Calculated properties

According to r2SCAN+rVV10, trigonal Ga2 Mn2 S5 (space group P3̄m1) has a hole eff. mass (ab plane) of 0.69 m_e. At the r2SCAN+rVV10 level, cubic Cu3 Te4 Ti1 (space group P4̄3m) shows a heat of formation of -0.4 eV/atom. At the r²SCAN level, rhombohedral Cu1 Rh1 S2 (space group R3m) shows a valence-band separation E_v1 − E_v2 of 0.52 eV. At the r²SCAN level, monoclinic Ga1 Nb1 O4 (space group C2/m) shows an average net Bader charge per Ga atom of 2.05 e, an average net Bader charge per Nb atom of 2.86 e and an average net Bader charge per O atom of -1.23 e. According to r²SCAN, Ba8Zn2Ga (space group C2/m) has a G-modulus of 6.1 GPa, an E of 15.5 GPa, a lateral contraction ratio ν of 0.26, a mass density of 4.39 g/cc, a bulk modulus of 9.7 GPa and an elastic anisotropy (universal index) of 2.4. According to r2SCAN+rVV10 shifted to the HSE06 gap, tetragonal Cl5 F1 Sn1 Tl2 (space group I4mm) has a direct absorption onset at α = 1 μm⁻¹ of 4.68 eV, a theoretical absorption edge offset above E_g of 0.97 eV, a direct absorption onset at α = 10 μm⁻¹ of 5.33 eV, a coefficient of direct absorption for 589 nm light of 0.00 per μm and an ideal PCE at 0.5 μm absorber thickness (direct transitions only) of 0.0 %. At the r²SCAN level, KNa2CuF8 (space group P-1) shows an average electron effective mass of 17.00 m_e. According to r2SCAN+rVV10, orthorhombic Bi2 Sn3 (space group Immm) has a Fermi-level DOS projected onto Sn 5s orbitals (per eV per Sn atom) of 0.096, a Fermi-level DOS projected onto Sn 5p orbitals (per eV per Sn atom) of 0.31, a Fermi-level DOS projected onto Bi 6s orbitals (per eV per Bi atom) of 0.033 and a Fermi-level DOS projected onto Bi 6p orbitals (per eV per Bi atom) of 0.56. According to r2SCAN shifted to the HSE06 gap, tetragonal As4 F13 Rb1 (space group I4̄) has a refractive index n (λ → ∞) of 1.54, an ε_∞ of 2.38, an index of refraction at 589 nm of 1.56, a long-wavelength birefringence of 0.032, a double refraction for 589 nm light of 0.034 and a ν_d of 51. According to r²SCAN, tetragonal Cu1 Ni2 Zn1 (space group I4/mmm) has a heat of formation of -0.1 eV/atom. At the r2SCAN+rVV10 level, Sn2Se3 (space group P-3m1) shows an Im ε_inter at ħω = 0.5 eV of 41, an Im ε_inter at ħω = 0.75 eV of 24, an Im ε_inter at ħω = 1 eV of 9.1, an Im ε_inter at ħω = 1.25 eV of 6.0, an Im ε_inter at ħω = 1.5 eV of 3.9 and an Im ε_inter at ħω = 2 eV of 3.9. According to r²SCAN, hexagonal Ag1 Al3 Ta2 (space group P6₃/mmc) has a volume-normalised absorption cross-section of a small spherical particle in water over 400–700 nm of 12 μm²/μm³ and a volume-normalised absorption cross-section of a small spherical particle in water over 700–1350 nm of 4.5 μm²/μm³. At the HSE06 level, hexagonal Ba3 Ga1 N3 (space group P6₃/m) shows a theoretical minimum direct band gap of 1.28 eV and a theoretical energy gap including spin-orbit interaction of 1.17 eV. At the r²SCAN level, orthorhombic Ir1 Mo1 Rh1 V1 (space group Pmmm) shows a heat of formation of -0.4 eV/atom. According to r²SCAN, orthorhombic Bi1 Hf1 O6 Zr1 (space group Cmm2) has a bandgap pressure coefficient α_P of 4.5 meV/GPa, a theoretical band-gap deformation potential dE_g/d ln V of -0.82 eV, a theoretical dE_g^dir/d ln V of 0.22 eV and a bulk modulus of 183 GPa. According to r²SCAN, Cu3Zn (space group Imm2) has a L* of 91, a CIE 1976 a* coordinate of 0.00, a colour coordinate b* of 11 and a CIELAB chroma C* of 11.